Computed values

According to DD-PBE0 on HSE06 geometries, C on O's site next to W on Hf's site in monoclinic HfO2 (P21/c) (charge +1, spin 1/2, on the O site with 4 Hf at a mean 2.20 Å, about C1 symmetry, nucleus: Hf with 6 O at 2.02 to 2.29 Å and 1 C at 2.33 Å, 2.33 Å from the atom with the most spin) (remark: this charge is never the stable one) has a spin-up minus spin-down electron count in the atom's Voronoi cell of 0.019 electrons.
At the HSE06 level, Mg on Si's site next to vanadium (V, which isn't a vacancy) on Si's site in 4H-SiC (P63mc) (4H polytype, charge 0, spin 1/2, on the hexagonal site of Si and the quasi-cubic site of Si, about C1 symmetry, nucleus: Si with 4 C at 1.85 to 1.89 Å, 1.85 Å from the atom with the most spin, the higher in isotropic coupling's size of 2 such) shows a spin-up minus spin-down electron count in the atom's Voronoi cell of 0.005 electrons, a net s-electron spin within the atom's projector augmented-wave sphere of -0.003 electrons, a PAW-sphere p spin population of the atom of -0.002 electrons and an atomic d spin population ρd (PAW sphere) of 0.010 electrons.